First-principles data

* Au₂SbTe(112̄0) (R3̄m), 8.1 Å slab: DFT-PBEsol surface energy per unit area 0.63 J m-2
* HfTiTaPd (P4mm): DFT-HSE06 electronic DOS in a window of about ±0.2 eV centered on the Fermi energy 0.676 states/eV per atom, ⟨v_F⟩ 5.107 10⁵ m/s
* InGa₂AsSb₂(0 1 0) (Cm), 4.3 Å slab: DFT-PBEsol calculated minimum direct band gap 1.302 eV
* α-tin monoxide, isolated sheet, 2 layers thick: DFT (LDA) cleaving energy 0.49 J m-2
* CaY₂SnN (P4/mmm), neutral Nᵢ, 30-atom simulation cell, with respect to the elemental phases: SevenNet-0 (machine-learned potential) formation energy E_f -1.50 eV
* Ta5Fe (P4/mmm), (110) surface, 9.0 Å film: vdW-DF-cx work function 4.23 eV
* Hf₂CrN₃(0 0 1) (I4/mmm), 6.6 Å slab: DFT-PBEsol work function 2.52 eV
* Co₅Ni₂, (001) slab, ~11 Å thick ({210} of the parent cubic lattice), outermost Co replaced by Ru: DFT-HSE06 (remark: doubtful: the run may have ended in a false, metastable or unconverged electronic or spin state) net magnetization 1.69 μB per atom
* Au₄Si, (110) slab, approximately 8 Å thick, with Cu on the outermost Au sites: HISS+SOC calculated minimum direct band gap 0.357 eV
* LiGaSi₂O₆ clinopyroxene (C2/c), Bi_Si, 1-in-8 replacement: DFT-r2SCAN total spin moment per cell 1 Bohr magnetons, largest on-site spin moment 0.254 Bohr magnetons
* TaRuB (Pmma), neutral Va_Ru (3-fold site), calculated in a cell of 36 atoms: DFT-HSE06 electronic DOS in a window of about ±0.4 eV centered on the Fermi energy 0.332 states/eV per atom
* Cs2K2HgSb2 (R-3m), (11-20) surface, 15.2 Å film: DFT-HSE06 IP 3.09 eV
* BaMgZn2Ga2 (P-3m1), Al substituting for Zn, 1 in 18: DFT-r2SCAN length of lattice vector a 4.403 Å, c-axis lattice parameter 7.920 Å, avg. dopant–NN distance (3 neighbors) 2.582 Å, ΔV/V (per-atom volumes) 0.282 %
* Ni₅As(1 1 0) (C2/m), 12.2 Å slab: DFT (LDA) work function 5.26 eV
* ZrZn₃ (Pm3̄m), neutral Zn_Zr, calculated in a cell of 32 atoms: DFT-r2SCAN mean radial displacement of the defect's first coordination shell (positive outward) -0.030 Å, max. displacement of host atoms 0.030 Å
* Sr₂Zn₄AlGe₃ (P4̄m2), neutral Al_Zn (site 1 of 3), 30-atom simulation cell, with respect to the elemental phases: DFT-PBEsol formation energy E_f 0.06 eV
* orthorhombic lanthanum gallate, Y_La, 1-in-8 replacement: PET-OMat-S (machine-learned potential) substitution energy E_sub 0.10 eV
* Al₂BP₂As(112̄0) (P3m1), 5.5 Å slab: TM work function 5.06 eV
* Sr₅CaO₆(0 1 0) (C2/m), 10.8 Å slab: DFT-PBEsol surface energy per unit area 1.18 J m-2
* L12 Ni₃Fe (Pm3̄m), Pt_Fe, 1-in-8 replacement: rMS-RPBEl electronic DOS in a window of about ±0.4 eV centered on the Fermi energy 0.766 states/eV per atom, near-E_F spin polarization -58.91 %, total spin moment per cell 38.32 Bohr magnetons, largest on-site spin moment 3.097 Bohr magnetons
* La₃Al₃Si(0 1 0) (Imm2), 11.0 Å slab: r²SCAN+SOC (remark: doubtful: it includes the strain energy of another functional's geometry) surface energy per unit area 1.18 J m-2
* V₆WGe (Pm3̄), neutral vanadium antisite on the Ge site, 32-atom simulation cell, with respect to the elemental phases: DFT-r2SCAN formation energy E_f 1.55 eV
* Fe₄Pt₄Ni (I4/mmm): MACE-MPA-0 (machine-learned potential) bulk modulus B 194 GPa
* SnClBr (Pnma), neutral Va_Br, calculated in a cell of 24 atoms: DFT-r2SCAN calculated largest gap near E_F 1.553 eV, calculated HOMO-LUMO gap 0.742 eV